Simulation summary

Formula; Symmetry; Theory; ε(0)
triclinic AsBiO3; P-1, #2; r2SCAN+D4; 16.7